First-principles data

PuCe₂Na₃S₆ (space group C2/m, monoclinic) / r2SCAN / electrons per atom (filled shells, S 3p) 4.8 / band centre from the valence band top (filled shells, S 3p) -3.17 eV
Al₂Cu₁₅Ca₂ (space group R3̄m, rhombohedral) / r2SCAN / electrons per atom (filled shells, Cu 3d) 9.8 / band centre from the Fermi level (filled shells, Cu 3d) -3.13 eV / electrons per atom (filled shells, Al 3p) 2.7 / band centre from the Fermi level (filled shells, Al 3p) -3.93 eV
NiCoGe (space group Pnma, orthorhombic) / r2SCAN / electrons per atom (filled shells, Co 3d) 8.0 / band centre from the Fermi level (filled shells, Co 3d) -2.07 eV / electrons per atom (filled shells, Ni 3d) 8.9 / band centre from the Fermi level (filled shells, Ni 3d) -2.12 eV / electrons per atom (filled shells, Ge 4s) 1.4 / band centre from the Fermi level (filled shells, Ge 4s) -10.00 eV
Nb₉Co₂S₆ (space group P6̄2m, hexagonal) / r2SCAN / electrons per atom (filled shells, Co 3d) 7.7 / band centre from the Fermi level (filled shells, Co 3d) -2.53 eV / electrons per atom (filled shells, Nb 4d) 4.2 / band centre from the Fermi level (filled shells, Nb 4d) -2.67 eV / electrons per atom (filled shells, S 3p) 4.4 / band centre from the Fermi level (filled shells, S 3p) -4.75 eV
CuPaPO (space group P4/nmm, tetragonal) / r2SCAN / electrons per atom (filled shells, P 3p) 3.8 / band centre from the Fermi level (filled shells, P 3p) -4.23 eV / electrons per atom (filled shells, O 2p) 4.6 / band centre from the Fermi level (filled shells, O 2p) -6.38 eV
YPd4Zn2Al (space group R-3m) / r2SCAN / electrons per atom (filled shells, Y 4d) 2.1 / band centre from the Fermi level (filled shells, Y 4d) -2.93 eV / electrons per atom (filled shells, Pd 4d) 9.4 / band centre from the Fermi level (filled shells, Pd 4d) -3.50 eV / electrons per atom (filled shells, Zn 3d) 10 / band centre from the Fermi level (filled shells, Zn 3d) -7.45 eV
Lu₃Ge₄ (space group Cmcm, orthorhombic) / r2SCAN / electrons per atom (filled shells, Ge 4p) 2.8 / band centre from the Fermi level (filled shells, Ge 4p) -2.95 eV
Pd3Bi2S2 (space group I213) / r2SCAN / electrons per atom (filled shells, S 3p) 4.5 / band centre from the Fermi level (filled shells, S 3p) -4.01 eV
In₂AgCsCl₈ (space group R3̄, rhombohedral) / r2SCAN+rVV10 / electrons per atom (filled shells, In 5p) 1.4 / electrons per atom (filled shells, Cl 3p) 5.5 / band centre from the valence band top (filled shells, Cl 3p) -2.28 eV
CuAg₆Cl₈ (space group P1̄, triclinic) / r2SCAN+U+rVV10 / electrons per atom (filled shells, Ag 4d) 9.9 / band centre from the valence band top (filled shells, Ag 4d) -2.32 eV / electrons per atom (filled shells, Cu 3d) 9.5 / band centre from the valence band top (filled shells, Cu 3d) -3.83 eV / electrons per atom (filled shells, Cl 3p) 5.6 / band centre from the valence band top (filled shells, Cl 3p) -3.28 eV
Zn(IO₃)₂·2H₂O (space group P1̄, triclinic) / r2SCAN+rVV10 / electrons per atom (filled shells, Zn 3d) 9.9 / band centre from the valence band top (filled shells, Zn 3d) -3.77 eV / electrons per atom (filled shells, H 1s) 0.4 / band centre from the valence band top (filled shells, H 1s) -7.03 eV / electrons per atom (filled shells, I 5p) 2.2 / band centre from the valence band top (filled shells, I 5p) -4.98 eV
C8H10N6O5 (space group P21) / r2SCAN+rVV10 / electrons per atom (filled shells, C 2p) 2.6 / band centre from the valence band top (filled shells, C 2p) -5.00 eV / electrons per atom (filled shells, H 1s) 0.6 / band centre from the valence band top (filled shells, H 1s) -5.48 eV / electrons per atom (filled shells, O 2p) 4.5 / band centre from the valence band top (filled shells, O 2p) -3.32 eV
Ag₅PdSr₆ (space group Cmmm, orthorhombic) / r2SCAN / electrons per atom (filled shells, Pd 4d) 9.7 / band centre from the Fermi level (filled shells, Pd 4d) -2.55 eV / electrons per atom (filled shells, Ag 4d) 9.9 / band centre from the Fermi level (filled shells, Ag 4d) -5.00 eV
NiAsTe (space group P21/c) / r2SCAN / electrons per atom (filled shells, Ni 3d) 8.8 / band centre from the Fermi level (filled shells, Ni 3d) -2.57 eV / electrons per atom (filled shells, As 4s) 1.8 / band centre from the Fermi level (filled shells, As 4s) -11.20 eV / electrons per atom (filled shells, As 4p) 3.5 / band centre from the Fermi level (filled shells, As 4p) -3.83 eV
Al₁₂Cu₅La₂ (space group R3̄m, rhombohedral) / r2SCAN / electrons per atom (filled shells, Al 3p) 2.3 / band centre from the Fermi level (filled shells, Al 3p) -4.09 eV
RuCo₄Mn₅ (space group P4/mmm, tetragonal) / r2SCAN / electrons per atom (filled shells, Mn 3d) 5.7 / band centre from the Fermi level (filled shells, Mn 3d) -2.22 eV / electrons per atom (filled shells, Co 3d) 7.9 / band centre from the Fermi level (filled shells, Co 3d) -1.84 eV / electrons per atom (filled shells, Ru 4d) 7.4 / band centre from the Fermi level (filled shells, Ru 4d) -2.88 eV
Mn₆ScGe₆ (space group Immm, orthorhombic) / r2SCAN / electrons per atom (filled shells, Sc 3d) 2.0 / band centre from the Fermi level (filled shells, Sc 3d) -2.39 eV / electrons per atom (filled shells, Mn 3d) 5.9 / band centre from the Fermi level (filled shells, Mn 3d) -2.16 eV / electrons per atom (filled shells, Ge 4s) 1.4 / band centre from the Fermi level (filled shells, Ge 4s) -9.09 eV
NbSn₆OF₁₅ (space group Cc, monoclinic) / r2SCAN / electrons per atom (filled shells, Sn 5s) 1.7 / band centre from the valence band top (filled shells, Sn 5s) -3.04 eV / electrons per atom (filled shells, Sn 5p) 0.8 / band centre from the valence band top (filled shells, Sn 5p) -3.23 eV / electrons per atom (filled shells, Nb 4d) 2.3 / band centre from the valence band top (filled shells, Nb 4d) -5.23 eV
Ga₅Co₄V (space group P4/mmm, tetragonal) / r2SCAN / electrons per atom (filled shells, V 3d) 4.0 / band centre from the Fermi level (filled shells, V 3d) -1.74 eV / electrons per atom (filled shells, Co 3d) 8.0 / band centre from the Fermi level (filled shells, Co 3d) -1.96 eV / electrons per atom (filled shells, Ga 4s) 1.0 / band centre from the Fermi level (filled shells, Ga 4s) -7.79 eV
Pd₄Mg₇La₃ (space group C2/m, monoclinic) / r2SCAN / electrons per atom (filled shells, La 5d) 2.5 / band centre from the Fermi level (filled shells, La 5d) -1.99 eV / electrons per atom (filled shells, La 4f) 0.2 / band centre from the Fermi level (filled shells, La 4f) -1.69 eV / electrons per atom (filled shells, Pd 4d) 9.5 / band centre from the Fermi level (filled shells, Pd 4d) -3.31 eV
BaAgIn2 (space group R3m) / r2SCAN / electrons per atom (filled shells, In 5p) 2.5 / band centre from the Fermi level (filled shells, In 5p) -2.12 eV
Sn₂PdY (space group P4/nmm, tetragonal) / r2SCAN / electrons per atom (filled shells, Y 4d) 2.1 / band centre from the Fermi level (filled shells, Y 4d) -2.24 eV / electrons per atom (filled shells, Pd 4d) 9.3 / band centre from the Fermi level (filled shells, Pd 4d) -3.27 eV / electrons per atom (filled shells, Sn 5s) 1.4 / band centre from the Fermi level (filled shells, Sn 5s) -7.20 eV
LaAg₂TlCl₆ (space group R3, rhombohedral) / r2SCAN+rVV10 / electrons per atom (filled shells, La 4f) 0.2 / band centre from the valence band top (filled shells, La 4f) -2.40 eV / electrons per atom (filled shells, Cl 3p) 5.5 / band centre from the valence band top (filled shells, Cl 3p) -2.96 eV
A15 RhNb₃ / r2SCAN / electrons per atom (filled shells, Nb 4d) 4.2 / band centre from the Fermi level (filled shells, Nb 4d) -2.29 eV / electrons per atom (filled shells, Rh 4d) 8.1 / band centre from the Fermi level (filled shells, Rh 4d) -3.26 eV
Mn₆NbTi₅ (space group Immm, orthorhombic) / r2SCAN / electrons per atom (filled shells, Ti 3d) 2.9 / band centre from the Fermi level (filled shells, Ti 3d) -1.76 eV / electrons per atom (filled shells, Nb 4d) 4.4 / band centre from the Fermi level (filled shells, Nb 4d) -2.51 eV / electrons per atom (filled shells, Mn 3d) 5.9 / band centre from the Fermi level (filled shells, Mn 3d) -1.81 eV
BiSn₂In (space group I4̄2d, tetragonal) / r2SCAN+rVV10 / electrons per atom (filled shells, In 5s) 1.1 / band centre from the Fermi level (filled shells, In 5s) -6.10 eV / electrons per atom (filled shells, In 5p) 2.0 / band centre from the Fermi level (filled shells, In 5p) -3.10 eV / electrons per atom (filled shells, Sn 5s) 1.4 / band centre from the Fermi level (filled shells, Sn 5s) -7.48 eV
BiBr₂F (space group Immm, orthorhombic) / r2SCAN+rVV10 / electrons per atom (filled shells, Bi 6s) 1.9 / band centre from the valence band top (filled shells, Bi 6s) -8.89 eV / electrons per atom (filled shells, Bi 6p) 1.4 / band centre from the valence band top (filled shells, Bi 6p) -3.30 eV / electrons per atom (filled shells, Br 4p) 5.3 / band centre from the valence band top (filled shells, Br 4p) -1.45 eV
Nb₄TaC₄ (space group I4/m, tetragonal) / r2SCAN / electrons per atom (filled shells, Ta 5d) 3.8 / band centre from the Fermi level (filled shells, Ta 5d) -3.24 eV / electrons per atom (filled shells, Nb 4d) 4.0 / band centre from the Fermi level (filled shells, Nb 4d) -4.01 eV / electrons per atom (filled shells, C 2p) 3.2 / band centre from the Fermi level (filled shells, C 2p) -4.64 eV
Ga₃CuPd₁₂ (space group P4/mmm, tetragonal) / r2SCAN / electrons per atom (filled shells, Ga 4p) 2.0 / band centre from the Fermi level (filled shells, Ga 4p) -3.89 eV
CoAlW2O8 (space group P-1) / r2SCAN+U / electrons per atom (filled shells, O 2p) 5.0 / band centre from the valence band top (filled shells, O 2p) -4.99 eV
Au₂Ge₂Bi (space group I4/mmm, tetragonal) / r2SCAN / electrons per atom (filled shells, Au 5d) 9.6 / band centre from the Fermi level (filled shells, Au 5d) -5.10 eV / electrons per atom (filled shells, Ge 4s) 1.7 / band centre from the Fermi level (filled shells, Ge 4s) -8.00 eV / electrons per atom (filled shells, Ge 4p) 2.6 / band centre from the Fermi level (filled shells, Ge 4p) -4.12 eV
La2Pt8Si (space group Amm2) / r2SCAN / electrons per atom (filled shells, Si 3p) 2.8 / band centre from the Fermi level (filled shells, Si 3p) -4.48 eV